Computed values

## V2Rh9Al in P4/mmm, substitutional Zn on the Al site (Zn_Al), 1 in 4
GGA-PBEsol results
substitution energy: 1.42 eV

## Ti2Ir9Ni in P4/mmm, neutral vacancy on the Ir sublattice (VIr) (site 3 of 4), 48-atom cell
HISS results
average DOS within approximately ±0.4 eV of the Fermi level: 0.572 states/eV per atom

## PtPdNi2Si3Ge in Pm
r2SCAN meta-GGA results
volume: 13.8 Å³ per atom

## Co3Pt2NiSi3 in P3m1
r2SCAN meta-GGA results
average DOS within approximately ±0.2 eV of the Fermi level: 0.443 states/eV per atom
Voigt–Reuss–Hill shear modulus: 82.95 GPa
Young's modulus (Voigt–Reuss–Hill average): 220.1 GPa
c11: 316.1 GPa
c12: 150.7 GPa
c13: 168.7 GPa

## PtPd14Cu in Amm2
GGA-PBEsol results
average DOS within approximately ±0.4 eV of the Fermi level: 1.628 states/eV per atom

## VAl4O7 in Cmcm, neutral O interstitial, 24-atom cell
r2SCAN meta-GGA results
theoretical energy separation between the highest filled and lowest empty states: 0.248 eV

## Fr2AgAuCl6(100) in I4/mmm, 3.6 Å film
r²SCAN+rVV10 results
electron affinity: 4.85 eV

## Hf2PdGe2 in P4/mbm, (100) surface, 13.1 Å film
r2SCAN meta-GGA results
⟨d_NN⟩: 2.597 Å
z_max − z_min of the slab's atomic positions: 12.09 Å
minimum nearest-neighbour distance: 2.473 Å